Task: estimate the DD-r²SCAN result for a silicon–silicon defect pair (Si_B–Si_B) in c-BN (lowest formation energy configuration for each q) (remark: not checked against measurements).
Answer: charge-state transition level (0/+) referenced to the VBM 4.96 eV, shift per unit pressure of the (+1/0) defect level measured from the valence band edge, E_T − E_V 4 meV/GPa and pressure coefficient of E_C − ε(+1/0) 0 meV/GPa

Q: What does RPBE//r²SCAN+rVV10 give for the removal of one surface atom as CCl4(g) on H-terminated 4H-SiC(0001) (one H per top Si) with 12.2 H per nm² replaced by Cl (0.98 nm² supercell) (remark: not checked against measurements; a rebuilt layer, which a real surface needn't reach; an upper bound; on the hexagonally stacked one of this polytype's two terraces)?
A: The removal energy at the easiest site found, with any ligands taken from the surface is 7.55 eV.

Q: What does PBE0-D3(BJ)/SMD//B3LYP-D4 with 12 explicit outer waters give for [Cu(H₂O)₄]⁺(aq) + C₁₀H₈N₂(aq) ⇌ [Cu(C₁₀H₈N₂)(H₂O)₂]⁺(aq) + 2 H₂O (ligand, in any protonation state: 2,2′-bipyridine) (remark: the same calculation in ωB97M-V/SMD missed its lab check; the method's mean absolute error on like measurements is 3.3 log units)?
A: The decadic logarithm of the complexation constant at 25 °C is 9.8.

Task: estimate the rev-vdW-DF2 result for the reaction Ru(C6H6)(chd)* → Ru(chd)* + C6H6* on Ru(10-15) precovered with 11.8 H per nm² (1.69 nm² cell, chd: 1,3-cyclohexadiene) (remark: this method missed its lab check on clean surfaces' barriers; an adsorbate's ring lies on the surface, and has nearly left its metal).
Answer: E_a from the adsorbed reactant 0.41 eV

Q: What does HSE06 on r²SCAN geometries give for a Ga atom (neighbours O at 1.87, 1.88 and 1.95 Å; H at 2.19 Å; nearest metal Ga at 2.72 Å; 1.77 Å from the defect) with the most spin in its sphere at an O vacancy holding one H (charge 0; as H on metal; the missing O was bonded to 2 In and 2 Ga; nearest metals Ga at 1.8 Å, In at 2.0 Å, In at 2.3 Å, Ga at 2.5 Å and Ga at 3.7 Å) in indium gallium oxide (amorphous, 1 In per 2 Ga) (remark: not checked against measurements; a learned potential made the glass; it may ionize in a larger cell; this method's Ga and In couplings were 30 to 70% too small in two measured radicals; the isotropic part lacks core polarization; this form is never the stable one in HSE06)?
A: The ⁶⁹Ga isotropic hyperfine coupling constant is 3888 MHz, the ⁶⁹Ga principal hyperfine coupling (smallest in magnitude) is 3812 MHz, the ⁶⁹Ga hyperfine principal value (intermediate in magnitude) is 3814 MHz and the gallium-69 principal hyperfine parameter A of largest magnitude is 4039 MHz.

Q: What does RPBE//r²SCAN+rVV10 give for the etch step (*Ge)(*GeH)2GeBr + HBr(g) → (*Ge)(*GeH)GeBr2 + *GeH2 (HBr breaking the Ge-Ge chain bond) on Ge(110), with one H on each top Ge atom (1.36 nm² cell) (remark: not checked against measurements)?
A: The initial-state adsorption energy E_ad (negative for binding) is -0.02 eV and the ΔE (separated reactants → product) is 1.65 eV.

Task: estimate the HSE06 on r²SCAN+rVV10 geometries result for polar o-HfO₂ with 12.5% of the cations replaced by Gd and 3.12% of the O sites left vacant as compensation ((111) growth plane, 0% biaxial strain, disorder represented by a single quasi-random Hf₂₈Gd₄O₆₂ supercell) (remark: not checked against measurements; 4f levels left out).
Answer: calculated energy gap (counting any defect levels) 5.4 eV

Task: estimate the rev-vdW-DF2 result for CHCHCHCHCH* → CHCHCHCHC* + H* on Pt(111) (remark: not checked against measurements).
Answer: surface reaction energy ΔE, each adsorbate in its own cell -0.10 eV

Q: What does r²SCAN on HSE06 geometries give for a zirconium–hydrogen defect pair (Zr_Al–Hᵢ) in wurtzite AlN (charge -1, spin 1/2, about Cs symmetry, nucleus: N with 3 Al at 1.84 to 1.85 Å and 1 Zr at 2.20 Å, 2.2 Å from the atom with the most spin) (remark: in a test radical the isotropic part was over 25% off the all-electron value)?
A: The isotropic hyperfine parameter A_iso of ¹⁴N is 0.56 MHz and the nitrogen-14 anisotropic hyperfine parameter (A∥ − a)/2 is 1.37 MHz.

Task: estimate the RPBE//rev-vdW-DF2 result for H₂ adsorbed on Si-terminated TaSi₂(10-12) precovered with 9.2 Cl per nm² (supercell area of 1.53 nm²) (remark: the same calculation in rev-vdW-DF2 missed its lab check on clean surfaces; the surface itself rearranges; the layer rearranges into a lower form than its reference; may include a further rebuilding of the surface; the layer is metastable).
Answer: adsorption energy E_ads (negative = bound) 0.01 eV and change in adsorbate binding energy from the clean surface (positive = weakened, negative = strengthened) 0.00 eV

Q: What does RPBE on rescaled rev-vdW-DF2 geometries give for Mo(100) with one Mo atom 1.4 Å below the surface replaced by Sb (remark: the same calculation in rev-vdW-DF2 missed its lab check on pure metals)?
A: The substitution energy of Sb for Mo (Sb referenced to gas-phase SbH₃ minus 3/2 H₂, Mo to solid Mo) is -0.26 eV and the segregation energy relative to the equivalent site 4.6 Å below the surface (negative if this site is favored) is -0.46 eV.

Q: What does DFT-r2SCAN give for CdSe:Al (wurtzite, P6₃mc) with Al replacing 2.78% of the Cd atoms (4.9×10²⁰ cm⁻³) (periodic impurity array (q = 0), undoped r2SCAN+rVV10 latt. params., w/o SOC) (remark: not checked against measurements)?
A: The cell volume times rms matrix element of the dopant potential between conduction states separated by 0.45 Å⁻¹ and lying 0.98 eV from the band edge is 64 eV Å³.

Q: What does optB86b-vdW on r²SCAN geometries give for tin diffusing by the vacancy mechanism in VN [P-6m2, no. 187] (substitutional on the V site, paired with a V vacancy, chemical potentials limited by the elemental phases or spontaneous vacancy formation, competing compounds neglected) (remark: the same calculation in r2SCAN missed its lab check; a structure wasn't relaxed in its final electronic state; diffusion in real samples may be far faster)?
A: The diffusion activation energy at the equilibrium vacancy concentration under V-rich conditions is 6.76 eV and the diffusion activation energy at the equilibrium vacancy concentration under N-rich conditions is 4.02 eV.

Q: What does DFT-r2SCAN give for a carbon–yttrium defect pair (C_O–Y_Zr) in m-ZrO₂ (charge +3, at a 3-fold site of O, C1 symmetry, atom: the defect's C, with 2 O and 2 Zr as neighbours)?
A: The on-site force constant along the stiffest axis (all other atoms fixed) is 51.1 eV/Å², the on-site IFC (intermediate axis, other atoms fixed) is 42.3 eV/Å² and the self-force constant along the softest principal axis with the rest of the lattice frozen is 11.3 eV/Å².

Task: estimate the DFT-HSE06 result for yttrium on the germanium site in alpha-quartz GeO₂ (charge +2, spin 3/2, about C1 symmetry, nucleus: O with 2 Ge at 1.75 to 1.76 Å, 5.41 Å from the atom with the most spin) (remark: a lower, rearranged state exists; a state with opposed spins is lower; the ground state is unsure).
Answer: isotropic ¹⁷O HFCC -4.80 MHz, A_dip(¹⁷O) (A∥ = A_iso + 2A_dip) -1.48 MHz, oxygen-17 quadrupole coupling constant (QCC) -7.17 MHz, asymmetry parameter of the electric-field-gradient (EFG) tensor 0.73, net unpaired spin inside the atomic Voronoi polyhedron 0.023 electrons and atomic s spin population ρ_s (PAW sphere) 0.002 electrons

Task: estimate the PBEsol ΔSCF on r²SCAN+rVV10 geometries result for a surface Ti atom (bonded to 5 O, and to O of the adsorbate; 0.7 Å below the adsorbate-free surface's top heavy atom) beside intact adsorbed hexafluoroacetylacetone (enol) on bare anatase-phase TiO₂ (101) substrate (at a coverage of 0.86/nm²) (remark: its lab check passed, but had no case like this; at best metastable, as a reacted form is lower; less sure, as electrons probably drifted into a level that the hole pulls down; less sure for a transition metal in a compound).
Answer: Ti 2p3/2 core-level shift with respect to the substrate line -0.05 eV

Task: estimate the r²SCAN+rVV10 result for the reaction Si-N + HCl → Si-Cl + H-N of one molecule with one Si-N bond in amorphous phase of Si₄O₅N₂ (single reaction site picked for a low TS: breaking bond 1.62 Å, first shell of attacked Si 4 N, first shell of leaving N 2 Si, angle at leaving atom 142°) (remark: this method missed its lab check on reaction energies; a learned potential made the glass; the attacked bond doesn't fully break).
Answer: Δ_rE relative to the infinitely separated molecule and glass, negative if exoergic -0.95 eV

Task: estimate the DFT-HSE06 result for an aluminum–vacancy defect pair (Al_Si–V_O) in ZrSiO₄ [I4₁/amd, no. 141] (lowest formation energy configuration for each q) (remark: the supercell may bias an open shell's anisotropy; not checked against measurements).
Answer: (+2/+1) charge transition level above the VBM at -1.5% hydrostatic volume change 0.551 eV, (+2/+1) charge transition level above the VBM at +1.5% hydrostatic volume change 0.646 eV, thermodynamic transition level ε(+2/+1) relative to the valence band maximum under -2% biaxial strain in the (001) plane 0.516 eV, (+2/+1) charge transition level above the VBM at -1% strain under uniaxial stress along [100], most favorable defect orientation 0.526 eV and (+2/+1) charge transition level above the VBM at +1% strain under uniaxial stress along [100], most favorable defect orientation 0.570 eV

Q: What does r²SCAN+rVV10 give for a shorted capacitor of wurtzite Al0.67Sc0.33N (0001) on Pt(111) and under W-ended WN(0001) (8 cation planes thick, ordered alloy with zigzag chains of the rarer cation, fcc Pt and NiAs-type WN strained to fit the film, abrupt single-domain model, polarized away from the top interface, planes counted from the interface that the polarization points away from) (remark: not checked against measurements)?
A: The out-of-plane component of the cation–anion relative polar displacement for cation layer 7 is 0.55 Å and the out-of-plane component of the cation–anion relative polar displacement for cation layer 8 is 0.60 Å.

Task: estimate the LAK on r²SCAN geometries result for a Ga atom (bonded to 4 O at 1.83 to 1.92 Å) (the higher in coupling of 2 such) in indium gallium oxide (amorphous, 1 In per 1 Ga) (defect-free quenched configuration #7) (remark: such values missed their lab check; a learned potential made the glass; the sign means little, as η is near 1).
Answer: ⁷¹Ga C_Q 17.0 MHz

Task: estimate the HSE06 on r²SCAN geometries result for an O atom (neighbours Ga at 1.96 Å (which has 4 O), Ga at 1.98 Å (4 O), Zn at 1.98 Å (4 O), Zn at 2.24 Å (4 O); 2.81 Å from the defect) at an O vacancy (charge +2; the missing O was bonded to 2 Ga and 2 Zn; nearest metals Zn at 2.1 Å, Ga at 2.5 Å, Zn at 2.5 Å, Ga at 3.3 Å and Ga at 3.3 Å) in amorphous In-Ga-Zn oxide (In:Ga:Zn = 1:3:6) (remark: such values missed their lab check; a learned potential made the glass; includes a lasting rearrangement of the glass).
Answer: ¹⁷O quadrupole coupling constant (C_Q) 3.47 MHz and EFG tensor asymmetry 0.60

Task: estimate the DFT-HSE06 result for a calcium–hydrogen defect pair (Ca_Ga–Hᵢ) in wurtzite GaN [P6₃mc, no. 186] (lowest formation energy configuration for each q) (remark: not checked against measurements).
Answer: formation energy change ΔE_form at the VBM for defect charge +1 and a -1.5% hydrostatic change in cell volume 260 meV, formation energy change ΔE_form at the VBM for defect charge +1 and a +1.5% hydrostatic change in cell volume -256 meV, change in defect formation energy at -1% strain under uniaxial stress along [100] for charge state +1, most favorable orientation, Fermi level at the VBM 135 meV and change in defect formation energy at +1% strain under uniaxial stress along [100] for charge state +1, most favorable orientation, Fermi level at the VBM -79 meV

Task: estimate the rev-vdW-DF2 result for Ru in place of one Mo atom 2.3 Å below the Mo/Si-terminated tetragonal MoSi2(110) surface (remark: this method missed its lab check on pure metals).
Answer: Ru-for-Mo substitution energy vs. solid ruthenium and molybdenum 0.14 eV and segregation energy relative to the equivalent site 4.6 Å below the surface (negative if this site is favored) -0.23 eV

Q: What does LC-ωPBE-D3(BJ)/SMD//B3LYP-D4 give for the aqueous cleavage of the Ge-N bond of GeF3-NH2 (a cluster model of the oxidised surface of a nitride of Ge) by H3PO4 (3 further explicit waters, etchant at 1 mol/L, an alternative to the lowest path found, associative path) (remark: this method missed its lab check; rough, as a constrained structure stands in for a saddle)?
A: The largest free energy barrier at 25 °C measured from the reactants or any preceding minimum is 93.5 kJ mol⁻¹.